Simulation summary

- ReRu3 (P63/mmc), (0001) surface, 4.3 Å film: PBE specific surface energy 2.6 J m⁻²
- HfScSi (P6₃/mmc): PBE (remark: doubtful: it includes the strain energy of another functional's geometry) formation enthalpy -0.5 eV atom⁻¹